Computed values

According to HSE06+D3, Sn2PtSe5S [Cm, #8] has an energy relative to the composition-weighted average of Sn2PtS6 and Sn2PtSe6 in their C2/m forms of 13.55 meV/atom.